First-principles data

With rev-vdW-DF2//r2SCAN+rVV10, we obtain for the reaction NH3(g) → NH2* + H* (dissociative adsorption; NH2 goes to the Ga adatom and H to the N rest atom) at an adatom and the nearest rest atom (bare Ga and bare N) on clean (2×2)-reconstructed GaN(000-1) with gallium adatoms (surface supercell of 1.05 nm²) (remark: not checked against measurements) a reactant adsorption energy (negative if bound) of -1.26 eV and an E_rxn (product vs. separated reactants) of -2.58 eV.

Calculations on the reaction Si2H6(g) → SiH3* + SiH3* (dissociative adsorption) at the two atoms of one dimer (bare Si and bare Si) on H-precovered Si0.75Ge0.25(001)-(2×1), reaction site excepted (surface supercell of 2.41 nm²) with HSE06-D3(BJ)//r2SCAN+rVV10 with a CCSD(T) cluster correction (remark: not checked against measurements; one random arrangement of the alloy) yield a reactant adsorption energy (negative if bound) of -0.43 eV and an E_rxn (product vs. separated reactants) of -2.74 eV.

Calculations on the etch step (*Ge)2(*SiH)SiH + HCl(g) → (*Ge)(*SiH)SiHCl + *GeH (HCl breaking the Si-Ge back bond; Ge in place of two of the site's Si neighbours) on Si(100)-(2×1):H with one H on each dimer atom (cell area 1.18 nm²) with HSE06-D3(BJ)//r2SCAN+rVV10 (remark: not checked against measurements) yield a reactant adsorption energy before reaction (negative means binding) of -0.22 eV and a product energy with respect to the separated reactants of -0.09 eV.

Calculations on the etch step *HfCl3 + HCl(g) → *HfCl3-Cl + H (on 1 O) (HCl splitting its H-Cl bond) on chlorinated monoclinic HfO2(-111) bearing 2.3 terminal Cl nm⁻² and 6.9 bridging Cl nm⁻² (cell area 1.31 nm²) with ωB97M-V//r2SCAN+rVV10 (remark: not checked against measurements; includes the strain of a crowded layer) yield a reactant adsorption energy before reaction (negative means binding) of -0.28 eV and a product energy with respect to the separated reactants of 1.00 eV.

Calculations on the reaction Al-O-H* + Hf(NMe2)4 → Al-O-Hf(NMe2)3* + HNMe2 (next cycle's ligand exchange; following O-H* + AlMe3 → O-AlMe2* + CH4 and then O-AlMe2* + H2O → O-AlMe(OH)* + CH4 and then O-AlMe(OH)* + H2O → O-Al(OH)2* + CH4; the grafted Al is bonded to one O and one OH of the surface) on SiO2(101) surface (α-cristobalite) bearing 4.9 OH/nm² as single silanols (surface supercell of 1.63 nm²) with rev-vdW-DF2//r2SCAN+rVV10 (remark: not checked against measurements) yield a reactant adsorption energy (negative if bound) of -1.90 eV and an E(separated products, best site found) − E(separated reactants) of -1.65 eV.

With HSE06-D3(BJ)//r2SCAN+rVV10, we obtain for the reaction AsH3(g) → AsH2* + H* (dissociative adsorption) at the two atoms of one dimer (bare Si and bare Si) on clean Si(001)-(2×1) with one Ge atom in the nearest equivalent top-layer site not bonded to the reaction site (surface supercell of 2.36 nm²) (remark: not checked against measurements) a reactant adsorption energy (negative if bound) of -1.17 eV and an E_rxn (product vs. separated reactants) of -2.58 eV.

With HSE06-D3(BJ)//r2SCAN+rVV10, we obtain for the reaction O-H* + HfCl4 → O-HfCl3* + HCl (first ligand exchange) on hydroxylated rutile SnO2(110), with 4.7 terminal OH and 4.7 bridging OH per nm² (1.29 nm² cell) (remark: not checked against measurements; a more strongly bound state lies off this path; sensitive to the slab's thickness) a reactant adsorption energy (negative if bound) of -1.96 eV.

Calculations on the reaction Si2H6(g) → SiH3* + SiH3* (dissociative adsorption) at the two atoms of one dimer (bare Ge and bare Ge) on Ge(001)-(2×1):Cl surface, apart from the reacting sites (surface supercell of 2.56 nm²) with r2SCAN+rVV10 (remark: not checked against measurements) yield a reactant adsorption energy (negative if bound) of -0.95 eV and an E_rxn (product vs. separated reactants) of -2.23 eV.